monoclinic HfO2 (P21/c), Sc on Hf's site next to Ti on Hf's site, charge 0, spin 1/2, about C1 symmetry, nucleus: Sc with 7 O at 2.12 to 2.32 Å, part of the defect, 2.19 Å from the atom with the most spin / DD-PBE0 on HSE06 geometries (remark: transition-metal guests' couplings missed their lab check; a lower, rearranged state exists) / isotropic ⁴⁵Sc hyperfine coupling a: -11.9 MHz / axial ⁴⁵Sc hyperfine coupling b (A∥ = a + 2b): 0.45 MHz
wurtzite AlN (P63mc), C on N's site next to Sc on Al's site, charge 0, spin 1/2, about C3v symmetry, nucleus: Sc with 3 N at 2.04 to 2.05 Å and 1 C at 2.12 Å, part of the defect, 2.12 Å from the atom with the most spin / PBEsol on HSE06 geometries (remark: transition-metal guests' couplings missed their lab check) / isotropic ⁴⁵Sc hyperfine coupling a: 248 MHz / axial ⁴⁵Sc hyperfine coupling b (A∥ = a + 2b): 31.3 MHz